Computed values

Sn₂RhIrMg₄ [P6̄m2], Co(Rh), substituted fraction x = 1/4 by r²SCAN -> DOS within ~0.4 eV of EF 0.403 states/eV per atom
La2Zn4GaAl3 [P-4m2], neutral Ga-on-Zn antisite (site 3 of 3), 30-atom cell by BLYP -> DOS within ~0.4 eV of EF 0.308 states/eV per atom